Computed values

Hf-Mo-Pd compound Hf₄MoPd₃ (P4/mmm), Mo_{Hf}× center (8-fold site), 32-atom cell, chemical potentials of the pure elements
functional: r²SCAN+SOC
remark: doubtful: it includes the strain energy of another functional's geometry
formation energy: 1.7 eV

Mg-Y-Sn compound Mg₁₄YSn (P6̄m2), Hᵢ× center, 32-atom cell, chemical potentials of the pure elements
functional: r2SCAN meta-GGA
formation energy: -0.4 eV

Sr-Ca-Ir compound SrCa₂Ir (Cmcm), Sr_{Ca}× center, 24-atom cell, chemical potentials of the pure elements
functional: PET-OMat-S (machine-learned potential)
formation energy: 0.3 eV

ordered Hf₀.₅Zr₁.₅TaN₃ (Cm), Vac_{Zr}× center (site 1 of 3), 36-atom cell, chemical potentials of the pure elements
functional: r2SCAN meta-GGA
formation energy: 2.3 eV

ordered Pb₂CdSe₂.₅Te₀.₅ (P3̄m1), Pb_{Se}× center (site 1 of 3), 36-atom cell, chemical potentials of the pure elements
functional: PET-OMat-S (machine-learned potential)
formation energy: 2.1 eV

ordered InAs₀.₂Sb₀.₈ (Cm), Vac_{Sb}× center (site 2 of 4), 30-atom cell, chemical potentials of the pure elements
functional: DFT-LDA
remark: doubtful: it includes the strain energy of another functional's geometry
formation energy: 2.6 eV

iridium rhodium copper silicide IrRhCuSi (F4̄3m), Vac_{Ir}× center, 32-atom cell, chemical potentials of the pure elements
functional: r²SCAN+SOC
formation energy: 1.0 eV

In₃Al₃P₅Sb (Cm), Vac_{Al}× center (next to 4 P), 36-atom cell, chemical potentials of the pure elements
functional: r2SCAN meta-GGA
remark: doubtful
formation energy: 5.0 eV

yttrium scandium oxide Y₂Sc₂O (P4/mmm), Sc_{Y}× center, 30-atom cell, chemical potentials of the pure elements
functional: DFT (PBEsol)
formation energy: 0.2 eV

ordered SrS₀.₂Se₀.₈ (I4/mmm), Vac_{Se}× center (site 1 of 2), 30-atom cell, chemical potentials of the pure elements
functional: N12
remark: doubtful: it includes the strain energy of another functional's geometry
formation energy: 4.2 eV

Ca3Ga3Si (P-1), neutral Ca vacancy (8-fold site), 28-atom cell, from the pure elements
functional: PET-OMat-S (machine-learned potential)
formation energy: 2.0 eV

Mo-Pt-Al compound Mo₆PtAl (P4̄m2), Al_{Pt}× center, 32-atom cell, chemical potentials of the pure elements
functional: HSE06 hybrid DFT
remark: doubtful: it includes the strain energy of another functional's geometry
formation energy: -0.6 eV

In₆P₂AsSb₃ (Pmm2), Vac_{In}× center (site 2 of 6), 24-atom cell, chemical potentials of the pure elements
functional: MS0
remark: doubtful: it includes the strain energy of another functional's geometry
formation energy: 2.8 eV

Fr₂GeP₂ (Ibam), Ge_{P}× center, 30-atom cell, chemical potentials of the pure elements
functional: DFT (PBEsol)
formation energy: 1.2 eV

Pt3CuAl2 (P4/mmm), neutral Cu vacancy, 24-atom cell, from the pure elements
functional: optB88-vdW
remark: doubtful: it includes the strain energy of another functional's geometry
formation energy: 0.7 eV

lithium aluminum gallium oxide Li₃AlGa₂O₆ (Cm), Vac_{O}× center (site 3 of 4), 36-atom cell, chemical potentials of the pure elements
functional: DFT (PBEsol)
formation energy: 5.1 eV

Sc2PAs (R-3m), neutral As vacancy, 28-atom cell, from the pure elements
functional: PET-OMAD-S (machine-learned potential)
formation energy: 2.9 eV

CeAl2Ge2 (P-3m1), neutral Ce vacancy, 30-atom cell, from the pure elements
functional: PET-OMat-S (machine-learned potential)
formation energy: 2.5 eV

ordered Mg₀.₈Cd₀.₂Te (R3m), Vac_{Te}× center (site 3 of 5), 30-atom cell, chemical potentials of the pure elements
functional: PET-MAD-S 1.6 (machine-learned potential)
formation energy: 4.4 eV

vanadium hafnium niobium carbide VHfNbC₃ (P3m1), Va_{Hf}× center, 24-atom cell, chemical potentials of the pure elements
functional: DFT (PBEsol)
formation energy: 7.0 eV

lanthanum rhodium germanide La₂Rh₃Ge (R3̄m), Vac_{La}× center, 24-atom cell, chemical potentials of the pure elements
functional: HSE06 hybrid DFT
remark: doubtful: it includes the strain energy of another functional's geometry
formation energy: 1.5 eV

Zr-Pd-Ag compound Zr₄PdAg (P4/mmm), Pd_{Zr}× center (13-fold site), 24-atom cell, chemical potentials of the pure elements
functional: HSE06 hybrid DFT
remark: doubtful: it includes the strain energy of another functional's geometry
formation energy: 0.6 eV

Sr3RhIn3Sn2 (P31m), neutral Sr vacancy, 27-atom cell, from the pure elements
functional: SevenNet-l3i5 (machine-learned potential)
formation energy: 2.2 eV

MgLaRu (P31m), neutral Ru vacancy (next to 6 La and 3 Mg), 27-atom cell, from the pure elements
functional: HSE06 hybrid DFT
remark: doubtful: it includes the strain energy of another functional's geometry
formation energy: -0.4 eV